Calculated properties

At the r2SCAN+rVV10 level, the etch step (*N)3Si(NH2) + HF(g) + NH3(g) → (*N)2SiF(NH2) + *NH + NH3(g) (HF breaking the Si-N back bond, with NH3 as the proton's relay) on NH2/NH-terminated β-Si3N4(10-10) (4.5 NH2/nm², 4.5 NH/nm²) (1.32 nm² cell) shows a length of the new Si-F bond in the product of 1.62 Å and a length of the new N-H bond in the product of 1.02 Å.